Ta3N5 (space group Cmcm), vacancy: N3 / r²SCAN, with the LDA for the positron, unrelaxed / positron lifetime with N3 missing: 202 ps